Simulation summary

* first intermediate in the aqueous cleavage of the Si-C bond of Si(CH2SiH3)2(OH)-CH2SiH3 (a cluster model of SiC or SiCO) by HF, 3 further explicit waters, etchant at 1 mol/L, dissociative path; at this point: with the bond whole: B3LYP-D4/C-PCM Si-C bond distance (bond to the leaving group) 2.484 angstrom
* Mo_i in a-SiCN:H ([H] = 39 at.%), charge state 0, averaged over the lowest-energy site in each cell: r2SCAN (remark: this method missed its lab check; the glass is a bond-switching model) shortest interatomic distance from Mo 1.80 angstrom